Simulation summary

Cd₄SSb₂ (I4/mmm), lattice fixed to that of Ca₄Sb₂S; LDA; density of states within about 0.2 eV of the Fermi level 0.534 states/eV per atom
Al₄Co₂NiPt (Pmm2); r2SCAN (remark: doubtful); formation energy -0.7 eV/atom
Cu₃NiTe₄ (P4̄3m); r2SCAN; density 6.585 g/cm³; mean distance to the nearest neighbour 2.528 Å; lattice constant a 5.765 Å; mean distance from the Ni site to its 10 nearest neighbours 2.758 Å
KMnCl3 (Pm-3m), at 1 GPa; HSE06; theoretical band gap 5.5 eV